{"formula": "a Ga dangling bond (backed by two As and one O) near the interface of Al2O3 on cation-terminated In0.5Ga0.5As(001)", "case": "0.5 Å into the In0.5Ga0.5As from interface 2, the lower cation-terminated (001) face of In0.5Ga0.5As against Al2O3, total charge 0, reaction: Ga-F + H2O → Ga-OH + HF", "xc": "HSE", "remark": "one path at one site in one model; an end point may not be fully relaxed; the path dips below its end; not checked against measurements", "energy of the final state relative to the neutral passivated site alone and H2O in the gas [eV]": 0.24}
{"formula": "Si3≡Si• dangling bond near the HfO₂/Si(001) interface", "case": "0.7 Å into the Si from interface 2, the lower (001) face of Si against HfO2, total charge 0, reaction: Si-H + H2O → Si-OH + H2", "xc": "r²SCAN+rVV10", "remark": "one path at one site in one model; an end point may not be fully relaxed; the path dips below its end; not checked against measurements", "energy of the final state relative to the neutral passivated site alone and H2O in the gas [eV]": -1.74}